Calculated properties

r2SCAN run on 4H-SiC, beryllium atom occupying a silicon lattice site, 4H polytype, charge -2, on the Si site with 4 C at 1.89 to 1.90 Å, atom: Si with 4 C at 1.83 to 1.91 Å, 3.0 Å from the defect finished: ground-state partial charge on silicon from Bader analysis = 2.73 e, change in Si Bader charge relative to the perfect crystal = 0.00 e